reaction 2 AlH3(N(CH3)3)(g) + 2 MoOCl4(g) → Mo(s) + MoO2Cl2(g) + 2 AlCl3(g) + 2 N(CH3)3(g) + 3 H2(g) by optB88-vdW//rev-vdW-DF2 (remark: this method missed its lab check, putting depositions too far uphill) -> reaction energy (electronic) -4.65 eV, reaction free energy at 200 °C with each gas at 1 bar -7.32 eV, reaction free energy at 300 °C with each gas at 1 bar -7.84 eV, reaction free energy at 400 °C with each gas at 1 bar -8.35 eV
the reaction Nb(CH3O)5(g) + 2 SiH4(g) → NbSi2(s) + 5 CO(g) + 23/2 H2(g) by optB88-vdW//rev-vdW-DF2 (remark: this method missed its lab check, putting depositions too far uphill) -> reaction energy (electronic) 9.52 eV, reaction free energy at 200 °C with each gas at 1 bar -0.52 eV, reaction free energy at 300 °C with each gas at 1 bar -2.21 eV, reaction free energy at 400 °C with each gas at 1 bar -3.91 eV
the reaction AlH3(N(CH3)3)(g) + 1/2 [RhCl3]2(g) → RhAl(s) + N(CH3)3(g) + 3 HCl(g) by optB88-vdW//rev-vdW-DF2 (remark: this method missed its lab check, putting depositions too far uphill) -> reaction energy (electronic) -3.42 eV, reaction free energy at 200 °C with each gas at 1 bar -4.90 eV, reaction free energy at 300 °C with each gas at 1 bar -5.19 eV, reaction free energy at 400 °C with each gas at 1 bar -5.48 eV
reaction of MoI₄(g) with 9 SiH₂Cl₂(g) to give MoSi₂(s), SiI₄(g), 6 SiHCl₃(g) and 6 H₂(g) by r²SCAN+rVV10//rev-vdW-DF2 (remark: this method missed its lab check, putting depositions too far uphill) -> reaction energy (electronic) -3.49 eV, reaction free energy at 200 °C with each gas at 1 bar -4.54 eV, reaction free energy at 300 °C with each gas at 1 bar -4.71 eV, reaction free energy at 400 °C with each gas at 1 bar -4.90 eV
reaction 6 Al(C2H5)3(g) + 1/2 [ScCl3]2(g) → Al3Sc(s) + 3 Al(C2H5)2Cl(g) + 12 C2H4(g) + 6 H2(g) by optB88-vdW//rev-vdW-DF2 (remark: this method missed its lab check, putting depositions too far uphill) -> reaction energy (electronic) 10.71 eV, reaction free energy at 200 °C with each gas at 1 bar 0.21 eV, reaction free energy at 300 °C with each gas at 1 bar -1.63 eV, reaction free energy at 400 °C with each gas at 1 bar -3.46 eV
reaction Ni(dmap)2(g) + Si2H6(g) → NiSi2(s) + 2 CH3N(CH3)CH2C(CH3)O(g) + 4 H2(g), dmap: 1-dimethylamino-2-propoxide by r²SCAN+rVV10//rev-vdW-DF2 (remark: this method missed its lab check, putting depositions too far uphill) -> reaction energy (electronic) -0.16 eV, reaction free energy at 200 °C with each gas at 1 bar -3.40 eV, reaction free energy at 300 °C with each gas at 1 bar -3.98 eV, reaction free energy at 400 °C with each gas at 1 bar -4.56 eV
reaction Ru(EtCp)(dmpd)(g) + 14 (CH3)2NNH2(g) → Ru(s) + 14 CH3NCH2(g) + 14 HCN(g) + 24 H2(g), dmpd: 2,4-dimethylpentadienyl by rev-vdW-DF2 (remark: this method missed its lab check, putting depositions too far uphill) -> reaction energy (electronic) 26.83 eV, reaction free energy at 200 °C with each gas at 1 bar -5.84 eV, reaction free energy at 300 °C with each gas at 1 bar -11.20 eV, reaction free energy at 400 °C with each gas at 1 bar -16.63 eV
reaction WO2Cl2(g) + 5 SiH3N(CH3)2(g) → WSi2(s) + 5 CH3NCH2(g) + SiCl2(g) + 2 SiO(g) + 10 H2(g) by RPBE//rev-vdW-DF2 (remark: this method missed its lab check, putting depositions too far uphill) -> reaction energy (electronic) 8.64 eV, reaction free energy at 200 °C with each gas at 1 bar 0.14 eV, reaction free energy at 300 °C with each gas at 1 bar -1.37 eV, reaction free energy at 400 °C with each gas at 1 bar -2.88 eV
reaction Ru(Me-amd)2(CO)2(g) + 6 Al(CH3CH(CH2)CH3)3(g) → RuAl6(s) + 6 CH3CH(CH3)CH3(g) + 25/2 CH3C(CH2)CH3(g) + 2 CH3CHNCH3(g) + 2 CO(g) + 2 NH3(g), Me-amd: N,N'-dimethylacetamidinate by rev-vdW-DF2 (remark: this method missed its lab check, putting depositions too far uphill) -> reaction energy (electronic) 2.76 eV, reaction free energy at 200 °C with each gas at 1 bar -10.85 eV, reaction free energy at 300 °C with each gas at 1 bar -13.49 eV, reaction free energy at 400 °C with each gas at 1 bar -16.09 eV
reaction Ir(EtCp)(chd)(g) + 13 (CH3)2NNH2(g) → Ir(s) + 13 CH3NCH2(g) + 13 HCN(g) + 43/2 H2(g), chd: 1,3-cyclohexadiene by optB88-vdW//rev-vdW-DF2 (remark: this method missed its lab check, putting depositions too far uphill) -> reaction energy (electronic) 21.79 eV, reaction free energy at 200 °C with each gas at 1 bar -7.94 eV, reaction free energy at 300 °C with each gas at 1 bar -12.82 eV, reaction free energy at 400 °C with each gas at 1 bar -17.77 eV
reaction 5/4 [Al(N(CH3)2)3]2(g) + NiCp(NO)(g) + 1/10 H2(g) → NiAl(s) + 1/2 Al(N(CH3)2)3(g) + AlCp(g) + 3/5 HN(CH3)2(g) + 27/5 CH3NCH2(g) + NH3(g) + H2O(g) by optB88-vdW//rev-vdW-DF2 (remark: this method missed its lab check, putting depositions too far uphill) -> reaction energy (electronic) 7.02 eV, reaction free energy at 200 °C with each gas at 1 bar 0.67 eV, reaction free energy at 300 °C with each gas at 1 bar -0.54 eV, reaction free energy at 400 °C with each gas at 1 bar -1.73 eV
the reaction CoCp(CO)2(g) + 4 SiH2I2(g) → CoSi2(s) + CpH(g) + 2 SiI4(g) + 2 CO(g) + 7/2 H2(g) by rev-vdW-DF2 (remark: this method missed its lab check, putting depositions too far uphill) -> reaction energy (electronic) -0.03 eV, reaction free energy at 200 °C with each gas at 1 bar -1.87 eV, reaction free energy at 300 °C with each gas at 1 bar -2.22 eV, reaction free energy at 400 °C with each gas at 1 bar -2.57 eV
reaction Ir(CH2CHCH2)3(g) → Ir(s) + 21/4 C(s) + 15/4 CH4(g) by RPBE//rev-vdW-DF2 (remark: this method missed its lab check, putting depositions too far uphill) -> reaction energy (electronic) -5.03 eV, reaction free energy at 200 °C with each gas at 1 bar -6.76 eV, reaction free energy at 300 °C with each gas at 1 bar -7.09 eV, reaction free energy at 400 °C with each gas at 1 bar -7.40 eV
reaction [RuCl2(CO)3]2(g) + 26/3 SiH2I2(g) → Ru2Si3(s) + 13/3 SiI4(g) + 4/3 SiHCl3(g) + 6 CO(g) + 8 H2(g) by r²SCAN+rVV10//rev-vdW-DF2 (remark: this method missed its lab check, putting depositions too far uphill) -> reaction energy (electronic) 0.13 eV, reaction free energy at 200 °C with each gas at 1 bar -5.87 eV, reaction free energy at 300 °C with each gas at 1 bar -6.98 eV, reaction free energy at 400 °C with each gas at 1 bar -8.10 eV
reaction 1/2 [RhCl(CO)2]2(g) + 1/4 N2H4(g) → Rh(s) + 2 CO(g) + 1/4 N2(g) + HCl(g) by RPBE//rev-vdW-DF2 (remark: this method missed its lab check, putting depositions too far uphill) -> reaction energy (electronic) 1.56 eV, reaction free energy at 200 °C with each gas at 1 bar -0.32 eV, reaction free energy at 300 °C with each gas at 1 bar -0.66 eV, reaction free energy at 400 °C with each gas at 1 bar -1.00 eV
the reaction TaCl5(g) + 11 SiH2Cl2(g) → TaSi2(s) + 9 SiHCl3(g) + 13/2 H2(g) by optB88-vdW//rev-vdW-DF2 (remark: this method missed its lab check, putting depositions too far uphill) -> reaction energy (electronic) -1.44 eV, reaction free energy at 200 °C with each gas at 1 bar -2.88 eV, reaction free energy at 300 °C with each gas at 1 bar -3.13 eV, reaction free energy at 400 °C with each gas at 1 bar -3.40 eV
reaction Ti(N(CH3)2)3Cp(g) + 4 AlH3(N(CH3)3)(g) → Al3Ti(s) + AlCp(g) + 4 N(CH3)3(g) + 3 HN(CH3)2(g) + 9/2 H2(g) by optB88-vdW//rev-vdW-DF2 (remark: this method missed its lab check, putting depositions too far uphill) -> reaction energy (electronic) 2.47 eV, reaction free energy at 200 °C with each gas at 1 bar -2.20 eV, reaction free energy at 300 °C with each gas at 1 bar -3.16 eV, reaction free energy at 400 °C with each gas at 1 bar -4.12 eV
reaction RhH(PF3)4(g) + SiCl4(g) + 3/2 H2(g) → RhSi(s) + 4 PF3(g) + 4 HCl(g) by rev-vdW-DF2 (remark: this method missed its lab check, putting depositions too far uphill) -> reaction energy (electronic) 3.25 eV, reaction free energy at 200 °C with each gas at 1 bar -0.35 eV, reaction free energy at 300 °C with each gas at 1 bar -1.04 eV, reaction free energy at 400 °C with each gas at 1 bar -1.73 eV
reaction Ir(acac)(CO)2(g) + 2 AlI3(g) → IrAl(s) + Al(acac)I2(g) + 2 CO(g) + 2 I2(g), acac: acetylacetonate by rev-vdW-DF2 (remark: this method missed its lab check, putting depositions too far uphill) -> reaction energy (electronic) 0.79 eV, reaction free energy at 200 °C with each gas at 1 bar -0.42 eV, reaction free energy at 300 °C with each gas at 1 bar -0.65 eV, reaction free energy at 400 °C with each gas at 1 bar -0.88 eV
the reaction 5 Al(C2H5)3(g) + TaCl5(g) → Ta(s) + 5 Al(C2H5)2Cl(g) + 5/2 C2H4(g) + 5/2 C2H6(g) by optB88-vdW//rev-vdW-DF2 (remark: this method missed its lab check, putting depositions too far uphill) -> reaction energy (electronic) -1.61 eV, reaction free energy at 200 °C with each gas at 1 bar -4.35 eV, reaction free energy at 300 °C with each gas at 1 bar -4.91 eV, reaction free energy at 400 °C with each gas at 1 bar -5.44 eV
reaction 3 Mo(PF3)6(g) + 2 SiHCl3(g) → Mo3Si(s) + SiCl4(g) + 18 PF3(g) + 2 HCl(g) by rev-vdW-DF2 (remark: this method missed its lab check, putting depositions too far uphill) -> reaction energy (electronic) 9.41 eV, reaction free energy at 200 °C with each gas at 1 bar -4.31 eV, reaction free energy at 300 °C with each gas at 1 bar -6.89 eV, reaction free energy at 400 °C with each gas at 1 bar -9.42 eV
reaction 3/2 MoSi2(s) + MoO2Cl2(g) → 1/2 Mo5Si3(s) + SiO2(s) + 1/2 SiCl4(g) by r²SCAN+rVV10//rev-vdW-DF2 (remark: this method missed its lab check, putting depositions too far uphill) -> reaction energy (electronic) -4.87 eV, reaction free energy at 200 °C with each gas at 1 bar -4.19 eV, reaction free energy at 300 °C with each gas at 1 bar -4.06 eV, reaction free energy at 400 °C with each gas at 1 bar -3.94 eV